Crystal & Symmetry & Case & Functional & Remark & Result \\
\hline
TiSi2 & Cmcm & free-standing 4.28 nm thick (010) film, 31 atomic layers, both faces Si-terminated and cut 1.99 Å above the next Ti layer & r²SCAN & not checked against measurements & energy ΔE above the bulk crystal at T = 0 K with diamond-phase Si as the reservoir for atoms in excess of stoichiometry 0.079 eV/atom; surface energy per nominal area at 0 K (excess atoms referenced to diamond-cubic Si) 1.92 J/m² \\
Al$_3$Pd$_2$ & P$\bar{3}$m1 & substrate-free layer, 0.8 nm thick, parallel to the (10$\bar{1}$0) plane, atomic layers: 7, termination: Al on both faces & RPBE on rescaled r²SCAN geometries & not checked against measurements & formation energy per atom relative to the bulk compound at 0 K (chemical potential of excess atoms taken from aluminum metal) 0.309 eV/atom; surface energy per nominal area at 0 K (excess atoms referenced to Al metal) 1.22 J/m² \\
Al$_2$Au & Fm$\bar{3}$m & free-standing [100] NW (diameter 1.17 nm), 36 atoms/cell, cell formula Al$_{24}$Au$_{12}$ & r²SCAN & not checked against measurements; partly reconstructed from the ideal cut & E − E$_{bulk}$ per atom at 0 K 0.569 eV/atom; effective surface energy γ$_{eff}$ at 0 K (excess energy per nominal area) 1.48 J/m² \\
ZrSi2 & Cmcm & free-standing 0.99 nm thick (010) film, 6 atomic layers, both faces Si-terminated and cut 2.14 Å above the next Zr layer & r²SCAN & not checked against measurements & energy ΔE above the bulk crystal at T = 0 K with diamond-phase Si as the reservoir for atoms in excess of stoichiometry 0.457 eV/atom; surface energy per nominal area at 0 K (excess atoms referenced to diamond-cubic Si) 2.17 J/m² \\
AlOs & Pm$\bar{3}$m & substrate-free layer, 2.97 nm thick, parallel to the (110) plane, 14-atomic-layer-thick film & PBEsol on rescaled r²SCAN geometries & not checked against measurements & E − E$_{bulk}$ per atom at 0 K 0.153 eV/atom; effective surface energy γ$_{eff}$ at 0 K (excess energy per nominal area) 2.71 J/m² \\
Al$_3$Os$_2$ & I4/mmm & substrate-free layer, 1.32 nm thick, parallel to the (110) plane, 6-atomic-layer-thick film & RPBE on rescaled r²SCAN geometries & not checked against measurements & E − E$_{bulk}$ per atom at 0 K 0.262 eV/atom; effective surface energy γ$_{eff}$ at 0 K (excess energy per nominal area) 1.98 J/m² \\
AlSc & Pm$\bar{3}$m & substrate-free layer, 4.06 nm thick, parallel to the (110) plane, 17-atomic-layer-thick film & r²SCAN & not checked against measurements & E − E$_{bulk}$ per atom at 0 K 0.080 eV/atom; effective surface energy γ$_{eff}$ at 0 K (excess energy per nominal area) 1.35 J/m² \\
HfSi$_2$ & Cmcm & substrate-free layer, 0.55 nm thick, parallel to the (001) plane, 3-atomic-layer-thick film & r²SCAN & not checked against measurements & E − E$_{bulk}$ per atom at 0 K 0.642 eV/atom; effective surface energy γ$_{eff}$ at 0 K (excess energy per nominal area) 1.74 J/m² \\